HSE06 predicts that a N interstitial defect paired with a N interstitial defect (N_i–N_i) in 4H-silicon carbide (ground-state structure at each charge state q) (remark: it may have changed its form; not checked against measurements) has a thermodynamic transition level ε(0/-2) relative to the valence band maximum under +2% biaxial strain in the (001) plane of 2.745 eV.

HSE06 predicts that a Sr-on-Zr substitution paired with a C-on-O substitution (SrZr–CO) in monoclinic zirconium dioxide (ground-state structure at each charge state q) (remark: its two charges lie on unlike sites or axes; a charge isn't stable at this strain; not checked against measurements) has a thermodynamic transition level ε(+2/0) relative to the valence band maximum under +2% biaxial strain in the (001) plane of 3.297 eV.

HSE06 predicts that a Sr-on-Hf substitution paired with a C-on-O substitution (SrHf–CO) in monoclinic hafnia [P2_1/c] (ground-state structure at each charge state q) (remark: the supercell may bias an open shell's anisotropy; its two charges lie on unlike sites or axes; a charge isn't stable at this strain; not checked against measurements) has a thermodynamic transition level ε(-1/-2) relative to the valence band maximum under +2% biaxial strain in the (001) plane of 3.830 eV.

HSE06 gives C on Si's site next to S on O's site in α-quartz SiO2 [P3221] (in its lowest form at each charge) (remark: the supercell may bias an open shell's anisotropy; its two charges lie on unlike sites or axes; it may have changed its form; not checked against measurements) a thermodynamic transition level ε(+1/0) relative to the valence band maximum under +2% biaxial strain in the (001) plane of 2.127 eV.